{"compound": "neutral Co atom interacting with a neutral I atom in vacuum", "system": "best candidate found for the electronic ground state", "method": "scalar-relativistic r²SCAN", "HOMO level at 0.3 Å separation [eV]": -3.29, "HOMO level at 0.35 Å separation [eV]": -3.79, "HOMO level at 0.4 Å separation [eV]": -4.37, "HOMO level at 0.45 Å separation [eV]": -7.07, "HOMO level at 0.5 Å separation [eV]": -7.18, "HOMO level at 0.6 Å separation [eV]": -6.96}
{"compound": "neutral Nb atom interacting with a neutral Hg atom in vacuum", "system": "best candidate found for the electronic ground state", "method": "scalar-relativistic r²SCAN", "HOMO level at 0.8 Å separation [eV]": -3.72, "HOMO level at 0.9 Å separation [eV]": -3.92, "HOMO level at 1 Å separation [eV]": -3.99, "HOMO level at 1.1 Å separation [eV]": -4.14, "HOMO level at 1.2 Å separation [eV]": -4.30, "HOMO level at 1.3 Å separation [eV]": -4.43}
{"compound": "an isolated pair of neutral Mn and Ga atoms", "system": "lowest electronic state found", "method": "scalar-relativistic r²SCAN", "HOMO level at 0.25 Å separation [eV]": -6.40, "HOMO level at 0.3 Å separation [eV]": -5.43, "HOMO level at 0.35 Å separation [eV]": -5.52, "HOMO level at 0.4 Å separation [eV]": -4.50, "HOMO level at 0.45 Å separation [eV]": -5.41, "HOMO level at 0.5 Å separation [eV]": -5.13}
{"compound": "neutral Zr atom interacting with a neutral Os atom in vacuum", "system": "best candidate found for the electronic ground state", "method": "scalar-relativistic r²SCAN", "HOMO level at 0.8 Å separation [eV]": -2.99, "HOMO level at 0.9 Å separation [eV]": -3.28, "HOMO level at 1 Å separation [eV]": -3.39, "HOMO level at 1.1 Å separation [eV]": -3.39, "HOMO level at 1.2 Å separation [eV]": -3.37, "HOMO level at 1.3 Å separation [eV]": -3.41}
{"compound": "neutral Fe atom interacting with a neutral Ru atom in vacuum", "system": "best candidate found for the electronic ground state", "method": "scalar-relativistic r²SCAN", "HOMO level at 0.25 Å separation [eV]": -2.06, "HOMO level at 0.3 Å separation [eV]": -4.41, "HOMO level at 0.35 Å separation [eV]": -3.98, "HOMO level at 0.4 Å separation [eV]": -3.80, "HOMO level at 0.45 Å separation [eV]": -4.16, "HOMO level at 0.5 Å separation [eV]": -4.18}
{"compound": "neutral As atom interacting with a neutral Ir atom in vacuum", "system": "best candidate found for the electronic ground state", "method": "scalar-relativistic r²SCAN", "HOMO level at 0.8 Å separation [eV]": -4.68, "HOMO level at 0.9 Å separation [eV]": -4.85, "HOMO level at 1 Å separation [eV]": -4.72, "HOMO level at 1.1 Å separation [eV]": -4.08, "HOMO level at 1.2 Å separation [eV]": -4.44, "HOMO level at 1.3 Å separation [eV]": -5.05}
{"compound": "neutral He atom interacting with a neutral Ru atom in vacuum", "system": "best candidate found for the electronic ground state", "method": "scalar-relativistic r²SCAN", "HOMO level at 0.7 Å separation [eV]": -3.73, "HOMO level at 0.8 Å separation [eV]": -3.70, "HOMO level at 0.9 Å separation [eV]": -3.70, "HOMO level at 1 Å separation [eV]": -3.68, "HOMO level at 1.1 Å separation [eV]": -3.63, "HOMO level at 1.2 Å separation [eV]": -3.55}
{"compound": "neutral N atom interacting with a neutral Te atom in vacuum", "system": "best candidate found for the electronic ground state", "method": "scalar-relativistic r²SCAN", "HOMO level at 0.15 Å separation [eV]": -2.32, "HOMO level at 0.2 Å separation [eV]": -5.26, "HOMO level at 0.25 Å separation [eV]": -5.30, "HOMO level at 0.3 Å separation [eV]": -4.78, "HOMO level at 0.35 Å separation [eV]": -3.45, "HOMO level at 0.4 Å separation [eV]": -3.46}
{"compound": "neutral Ge atom interacting with a neutral Br atom in vacuum", "system": "best candidate found for the electronic ground state", "method": "scalar-relativistic r²SCAN", "HOMO level at 1.2 Å separation [eV]": -2.48, "HOMO level at 1.3 Å separation [eV]": -2.60, "HOMO level at 1.4 Å separation [eV]": -2.74, "HOMO level at 1.5 Å separation [eV]": -2.90, "HOMO level at 1.6 Å separation [eV]": -3.07, "HOMO level at 1.8 Å separation [eV]": -3.45}
{"compound": "neutral Al atom interacting with a neutral Ta atom in vacuum", "system": "best candidate found for the electronic ground state", "method": "scalar-relativistic r²SCAN", "HOMO level at 0.25 Å separation [eV]": -5.26, "HOMO level at 0.3 Å separation [eV]": -5.47, "HOMO level at 0.35 Å separation [eV]": -5.26, "HOMO level at 0.4 Å separation [eV]": -4.83, "HOMO level at 0.45 Å separation [eV]": -4.03, "HOMO level at 0.5 Å separation [eV]": -4.07}
{"compound": "neutral Li atom interacting with a neutral Y atom in vacuum", "system": "best candidate found for the electronic ground state", "method": "scalar-relativistic r²SCAN", "HOMO level at 1.4 Å separation [eV]": -3.75, "HOMO level at 1.5 Å separation [eV]": -3.74, "HOMO level at 1.6 Å separation [eV]": -3.73, "HOMO level at 1.8 Å separation [eV]": -3.69, "HOMO level at 2 Å separation [eV]": -3.65, "HOMO level at 2.2 Å separation [eV]": -3.49}
{"compound": "neutral B atom interacting with a neutral Os atom in vacuum", "system": "best candidate found for the electronic ground state", "method": "scalar-relativistic r²SCAN", "HOMO level at 0.2 Å separation [eV]": -3.12, "HOMO level at 0.25 Å separation [eV]": -3.14, "HOMO level at 0.3 Å separation [eV]": -3.18, "HOMO level at 0.35 Å separation [eV]": -3.28, "HOMO level at 0.4 Å separation [eV]": -3.42, "HOMO level at 0.45 Å separation [eV]": -3.52}
{"compound": "an isolated pair of neutral P and Hg atoms", "system": "lowest electronic state found", "method": "scalar-relativistic r²SCAN", "HOMO level at 1.2 Å separation [eV]": -5.46, "HOMO level at 1.3 Å separation [eV]": -5.32, "HOMO level at 1.4 Å separation [eV]": -5.23, "HOMO level at 1.5 Å separation [eV]": -5.16, "HOMO level at 1.6 Å separation [eV]": -5.09, "HOMO level at 1.8 Å separation [eV]": -4.96}
{"compound": "neutral Kr atom interacting with a neutral Au atom in vacuum", "system": "best candidate found for the electronic ground state", "method": "scalar-relativistic r²SCAN", "HOMO level at 2.4 Å separation [eV]": -5.24, "HOMO level at 2.6 Å separation [eV]": -5.50, "HOMO level at 2.8 Å separation [eV]": -5.72, "HOMO level at 3 Å separation [eV]": -5.90}
{"compound": "neutral Pd atom interacting with a neutral Cs atom in vacuum", "system": "best candidate found for the electronic ground state", "method": "scalar-relativistic r²SCAN", "HOMO level at 0.35 Å separation [eV]": -5.41, "HOMO level at 0.4 Å separation [eV]": -5.30, "HOMO level at 0.45 Å separation [eV]": -4.63, "HOMO level at 0.5 Å separation [eV]": -4.27, "HOMO level at 0.6 Å separation [eV]": -5.21, "HOMO level at 0.7 Å separation [eV]": -3.26}
{"compound": "neutral Cl atom interacting with a neutral Tc atom in vacuum", "system": "best candidate found for the electronic ground state", "method": "scalar-relativistic r²SCAN", "HOMO level at 0.6 Å separation [eV]": -5.04, "HOMO level at 0.7 Å separation [eV]": -4.96, "HOMO level at 0.8 Å separation [eV]": -4.53, "HOMO level at 0.9 Å separation [eV]": -4.80, "HOMO level at 1 Å separation [eV]": -4.38, "HOMO level at 1.1 Å separation [eV]": -4.14}
{"compound": "neutral He atom interacting with a neutral Ne atom in vacuum", "system": "best candidate found for the electronic ground state", "method": "scalar-relativistic r²SCAN", "HOMO level at 0.25 Å separation [eV]": -4.30, "HOMO level at 0.3 Å separation [eV]": -4.32, "HOMO level at 0.35 Å separation [eV]": -4.34, "HOMO level at 0.4 Å separation [eV]": -4.35, "HOMO level at 0.45 Å separation [eV]": -4.36, "HOMO level at 0.5 Å separation [eV]": -4.34}
{"compound": "an isolated pair of neutral Mo and Hg atoms", "system": "lowest electronic state found", "method": "scalar-relativistic r²SCAN", "HOMO level at 0.4 Å separation [eV]": -3.56, "HOMO level at 0.45 Å separation [eV]": -3.36, "HOMO level at 0.5 Å separation [eV]": -3.62, "HOMO level at 0.6 Å separation [eV]": -3.73, "HOMO level at 0.7 Å separation [eV]": -4.10, "HOMO level at 0.8 Å separation [eV]": -3.87}
{"compound": "an isolated pair of neutral C and Te atoms", "system": "lowest electronic state found", "method": "scalar-relativistic r²SCAN", "HOMO level at 0.45 Å separation [eV]": -3.10, "HOMO level at 0.5 Å separation [eV]": -2.50, "HOMO level at 0.6 Å separation [eV]": -2.59, "HOMO level at 0.7 Å separation [eV]": -2.18, "HOMO level at 0.8 Å separation [eV]": -2.61, "HOMO level at 0.9 Å separation [eV]": -2.91}
{"compound": "neutral Tc atom interacting with a neutral Bi atom in vacuum", "system": "best candidate found for the electronic ground state", "method": "scalar-relativistic r²SCAN", "HOMO level at 0.4 Å separation [eV]": -3.97, "HOMO level at 0.45 Å separation [eV]": -3.82, "HOMO level at 0.5 Å separation [eV]": -5.16, "HOMO level at 0.6 Å separation [eV]": -4.22, "HOMO level at 0.7 Å separation [eV]": -4.36, "HOMO level at 0.8 Å separation [eV]": -4.42}
{"compound": "an isolated pair of neutral Cl and Sn atoms", "system": "lowest electronic state found", "method": "scalar-relativistic r²SCAN", "HOMO level at 2 Å separation [eV]": -3.74, "HOMO level at 2.2 Å separation [eV]": -4.06}
{"compound": "neutral Mg atom interacting with a neutral P atom in vacuum", "system": "best candidate found for the electronic ground state", "method": "scalar-relativistic r²SCAN", "HOMO level at 1.5 Å separation [eV]": -5.22, "HOMO level at 1.6 Å separation [eV]": -5.29, "HOMO level at 1.8 Å separation [eV]": -4.78, "HOMO level at 2 Å separation [eV]": -4.46, "HOMO level at 2.2 Å separation [eV]": -4.24}
{"compound": "neutral Tc atom interacting with a neutral Cd atom in vacuum", "system": "best candidate found for the electronic ground state", "method": "scalar-relativistic r²SCAN", "HOMO level at 2.4 Å separation [eV]": -3.91, "HOMO level at 2.6 Å separation [eV]": -3.70}
{"compound": "neutral Ti atom interacting with a neutral Te atom in vacuum", "system": "best candidate found for the electronic ground state", "method": "scalar-relativistic r²SCAN", "HOMO level at 0.6 Å separation [eV]": -4.36, "HOMO level at 0.7 Å separation [eV]": -4.57, "HOMO level at 0.8 Å separation [eV]": -4.98, "HOMO level at 0.9 Å separation [eV]": -5.21, "HOMO level at 1 Å separation [eV]": -3.85, "HOMO level at 1.1 Å separation [eV]": -4.46}